First-principles data

We ran a collision-limit estimate on r²SCAN-D4//PBE0-D3(BJ) on the gas-phase reaction GaMe2(OtBu) → GaMe(OtBu) + Me (remark: not checked against measurements) and found that its upper bound on log10(k∞/s⁻¹) at 200 °C is -12.7, its upper bound on log10(k∞/s⁻¹) at 300 °C is -7.3 and its upper bound on log10(k∞/s⁻¹) at 400 °C is -3.5.
We ran rev-vdW-DF2 on BN* + * → B* + N* on Si-terminated CoSi<sub>2</sub>(111), with * a surface site (remark: this method missed its lab check; the saddle has no imaginary mode on a rigid slab) and found that its barrier height from the adsorbed reactant to the transition state is 1.89 eV.
We ran PBEsol on rescaled r²SCAN geometries on the V_Ru–P complex in ruthenium aluminide (Pm-3m, No. 221) (7 Ru and 4 Al neighbouring P, after migration of one Al from its own sublattice to that of Ru, energy to create the vacancy included, P supplied by PH<sub>3</sub> liberating H<sub>2</sub>, Ru removed to a pure Ru reservoir) (remark: not checked against measurements) and found that its E<sub>sol</sub> (no ZPE) is -0.40 eV and its ZPE-corrected solution energy (ZPE from r2SCAN) is -0.59 eV.
We ran DFT-r2SCAN on Al substituting for Sc at the coincidence interface of Al3Sc(111) with N-terminated WC-type TaN(0001) (one antisite atom per 0.87 nm², matched at 1:4 surface cells, rotated by 0°, TaN strained by -1.6% and -1.6%) (remark: not checked against measurements; an idealized interface, with no sites tried inside the TaN) and found that its solute binding energy at the most stable site relative to a substitutional site in bulk Al<sub>3</sub>Sc, negative if bound is -1.06 eV.
We ran rev-vdW-DF2 on SiH<sub>3</sub> adsorbed on Ru(0001) precovered with 1 ML H in fcc hollows (non-dissociative adsorption, θ = 0.99 nm⁻²) (remark: not checked against measurements; a bond of the surface opens) and found that its ΔE<sub>ads</sub> (negative means binding) is -1.83 eV.
We ran PBEsol + Boltzmann transport with a constant mean free path on ZrPtAl (P-62m, No. 189) (structure optimized with r2SCAN) (remark: the same calculation in r2SCAN missed its lab check; so anisotropic that a polycrystal's value can lie far from the mean) and found that its apparent carrier conc. n<sub>Hall</sub> at 295 K (from magnitude of avg. R<sub>H</sub>) is 1.08 ×10²² cm⁻³ and its μ<sub>H</sub>(295 K) per nm of mean free path is 3.51 cm²/(V s).
We ran binary-encounter-Bethe (BEB) theory on Hartree-Fock orbitals with an ωB97M-V threshold on gaseous MoCl4Br (name: bromotetrachloromolybdenum) (remark: not checked against measurements; its ionization threshold is unsure; Hartree-Fock's electronic state may differ from DFT's) and found that its 10 eV total electron ionisation (EI) cross-section is 0.0483 Å², its 12 eV total electron ionisation (EI) cross-section is 0.255 Å², its 15 eV total electron ionisation (EI) cross-section is 2.08 Å², its 20 eV total electron ionisation (EI) cross-section is 6.85 Å², its 30 eV total electron ionisation (EI) cross-section is 13.2 Å² and its 50 eV total electron ionisation (EI) cross-section is 18.2 Å².
We ran RPBE//rev-vdW-DF2 on the reaction CHNH2* → CNH2* + H* on Si-terminated NbSi2(10-12) (remark: the surface itself rearranges) and found that its barrier height from the adsorbed reactant to the transition state is 0.75 eV.
We ran HSE06 ΔSCF on r²SCAN geometries on an O atom (neighbours Zn at 1.91 Å (which has 4 O), In at 2.05 Å (5 O), In at 2.07 Å (6 O), Zn at 2.44 Å (4 O); 2.58 Å from the defect) at an O vacancy holding two H (charge 0; as two H on metals; the missing O was bonded to 2 In, 1 Ga and 1 Zn; nearest metals Ga at 2.1 Å, In at 2.2 Å, Zn at 2.3 Å, In at 2.5 Å and Zn at 3.2 Å) in a-InGaZnO<sub>4</sub> (remark: not checked against measurements; a learned potential made the glass) and found that its XPS chemical shift ΔE<sub>b</sub> of the O 1s level relative to its mean in the defect-free film is -0.81 eV.
When a free-standing (001) slab of tetragonal (P42/nmc) ZrO<sub>2</sub> with 6 cation layers (2 adsorbed NH<sub>3</sub> per face per 26 Å² surface unit cell, indices based on a 3.6 × 3.6 × 5.2 Å unit cell) is calculated with r²SCAN+rVV10 (remark: not checked against measurements), the ΔE<sub>bulk</sub> of the parent phase relative to the m-phase (P21/c) is 60.9 meV per cation.
We ran rev-vdW-DF2//r²SCAN+rVV10 on the reaction HfCp(NMe2)3 → C11H22HfN3* + H* (by C-H scission; HfCp(NMe2)3 = (cyclopentadienyl)tris(dimethylamido)hafnium) at a full inhibitor layer of methanesulfonic acid (bound by MeSO3H → CH3SO3* + ½ H2; 5.4 per nm²) on clean Cu(111) (cell footprint 1.48 nm²) (remark: not checked against measurements; a spectator ligand has slipped on or left its metal; the inhibitors move aside, over an unknown barrier; the reference layer relaxed to a lower form) and found that its reaction energy from the separated reactants to the adsorbed products is 0.24 eV.
When the gas-phase ion-pair formation e⁻ + InH(NMe2) → In(NMe2)⁺ + H⁻ + e⁻ is calculated with PBE0-D3(BJ)//ωB97X-D3(BJ) (remark: not checked against measurements), the thermochemical threshold E<sub>th</sub>(0 K) is 7.22 eV.
When an adlayer of ZrCp on Si-terminated ZrSi2(021) (axes c < a < b) (1.53 nm² of surface per periodic cell) is calculated with optB88-vdW//rev-vdW-DF2 (remark: not checked against measurements; at best metastable in rev-vdW-DF2; a forced packing, past saturation), the average formation energy per adsorbed species at 6.6 per square nanometre, referred to solid zirconium and the gases CH<sub>4</sub> and H<sub>2</sub> is 5.00 eV.
We ran transition-state theory on rev-vdW-DF2//r²SCAN+rVV10 on the reaction [C2H5O]* + Ru(EtCp)2 → EtCp* + [C2H5O]Ru(EtCp) (Ru(EtCp)2 = bis(ethylcyclopentadienyl)ruthenium) at a full inhibitor layer of ethanol (bound by EtOH + OH* → C2H5O* + H2O; 5.4 per nm²) on a-Al<sub>2</sub>O<sub>3</sub> with a surface OH coverage of 7.2 per nm² (1.11 nm² surface unit cell, gas-phase pressure of 10 Pa) (remark: not checked against measurements; from a constrained structure, not a true saddle; one patch of a glass that a learned potential made; the final products' energy is unknown; the slab has a lower form; with estimated vibrations) and found that its log10 of the net rate per site in s⁻¹ at 150 °C, for this reaction in the absence of competing ones is -53.2, its log10 of the net rate per site in s⁻¹ at 250 °C, for this reaction in the absence of competing ones is -43.5 and its log10 of the net rate per site in s⁻¹ at 350 °C, for this reaction in the absence of competing ones is -36.9.
When the oxidation of the Ge–Ge bond in the Ge model cluster GeH<sub>2</sub>F-GeH<sub>3</sub> by aqueous H<sub>2</sub>O<sub>2</sub> (explicit solvation by 3 extra waters, 1 molar etchant, oxidation in more than one elementary step) is calculated with PBE0-D3(BJ)/SMD//B3LYP-D4 (remark: this method missed its lab check), the Gibbs free energy of the reactant complex relative to the separated reactants at 25 °C is 27.2 kJ mol⁻¹, the G(adduct intermediate) − G(separated reactants) at 25 °C is 66.8 kJ mol⁻¹, the Gibbs energy of the second transition state relative to the separated reactants (2 Ge-O bonds form, Ge-Ge breaks and O-O breaks, 25 °C) is 117.4 kJ/mol and the relative Gibbs energy of the post-reaction complex (25 °C, separated reactants as zero) is -329.9 kJ mol⁻¹.
When the etch step (*Ge)(*GeH)(*Si)SiF + HF(g) + H2O(g) → (*Ge)(*Si)SiF2 + *GeH2 + H2O(g) (HF breaking the Si-Ge dimer bond, with H2O as the proton's relay) on Si0.5Ge0.5(100)-(2×1), with one H on each dimer atom (at a site where one Si atom starts bonded to F at 1.61, Si at 2.36, Ge at 2.39, Ge at 2.45 Å, 1.22 nm² cell) is calculated with HSE06-D3(BJ)//r²SCAN+rVV10 (remark: r2SCAN+rVV10 missed its lab check on barriers; a higher saddle may lie on the way; a lower path may exist; one random arrangement of the alloy; the saddle covers only a later part of the step), the E<sub>a</sub> from the adsorbed state is 0.93 eV and the transition state energy with respect to the separated reactants is 0.14 eV.
We ran r²SCAN molecular dynamics on the carbon recoil atom in carbon (Fd-3m, No. 227) (primary knock-on atom with 4 bonds to carbon, 0 K simulation cell of 184 atoms, launched roughly 3° off [-1-1-1] and 69° from head-on toward a bonded neighbor, launch line passing 0.2 Å from the carbon atom 4.6 Å ahead) (remark: not checked against measurements) and found that its total formation energy of the relaxed defects left by a recoil of 35.7 eV is 18.85 eV.
We ran ωB97M-V//ωB97X-D3(BJ) on gaseous SiH(SMe2) (name: (dimethyl sulfide)hydridosilicon) (remark: not checked against measurements) and found that its IE_ad is 6.14 eV.
When gaseous CoH(CO)3⁻ (doublet, anion of: tricarbonylhydridocobalt) is calculated with ωB97X-D3(BJ), the Co–H separation is 1.528 Å, the Co–C distance (center to ligand) is 1.765 Å, the θ(C–Co–C) is 120 degrees and the θ(C–Co–H) is 89 degrees.
We ran optB88-vdW//rev-vdW-DF2 on CH<sub>2</sub>NH<sub>2</sub>* → CH<sub>2</sub>NH* + H* on Hf/N-terminated HfN(100) (remark: the same calculation in rev-vdW-DF2 missed its lab check; the program warned about an electronic state; the barrier may be too low, as DFT didn't follow the whole path) and found that its barrier height from the adsorbed reactant to the transition state is 1.23 eV.
We ran rev-vdW-DF2 on the O-transfer step from adsorbed MoOF to the Mo(110) surface, MoOF* → MoF* + O* (remark: this method puts whole depositions too far uphill) and found that its ΔE of reaction with adsorbates at infinite separation is -0.10 eV.
We ran PW6B95-D3(BJ)//ωB97X-D3(BJ) on the pre-reactive complex for the protonolysis reaction Al(C<sub>2</sub>H<sub>5</sub>)<sub>3</sub> + CH<sub>3</sub>OH → Al(C<sub>2</sub>H<sub>5</sub>)<sub>2</sub>(CH<sub>3</sub>O) + C<sub>2</sub>H<sub>6</sub> in the gas phase (singlet state) (remark: not checked against measurements) and found that its enthalpy minus the summed enthalpies of the isolated reactants, all at 298 K is -81.6 kJ mol⁻¹.
When the band of the rock of NH2 bonded to Si (2 modes per cell) at the reacting site before the step N-H* + SiMe2(NMe2)2 → N-SiMe2(NMe2)* + HNMe2 on β-Si<sub>3</sub>N<sub>4</sub>(0001) with 6.0 NH<sub>2</sub>/nm² and 6.0 NH/nm² (cell covering 1.5 square nanometres) is calculated with r²SCAN+rVV10 (remark: such values missed their lab check in r2SCAN+rVV10; less sure, as it couples to atoms that were held), the lowest harmonic frequency in the band is 875 cm-1, the harmonic frequency ω of the band's highest-frequency mode is 896 cm-1, the harmonic wavenumber for polarization perpendicular to the surface is 894 cm-1 and the harmonic wavenumber for an electric field parallel to the surface is 879 cm-1.
When the gas-phase reaction SnF4(PH3) → SnF4 + PH3 is calculated with ωB97M-V//PBE0-D3(BJ) (remark: not checked against measurements), the ΔH<sub>diss</sub>(298 K) of the bond is 51.8 kJ mol⁻¹, the G(products) − G(reactants) at 298 K and 1 bar is 13 kJ mol⁻¹, the G(products) − G(reactants) at 500 K and 1 bar is -14 kJ mol⁻¹ and the G(products) − G(reactants) at 700 K and 1 bar is -41 kJ mol⁻¹.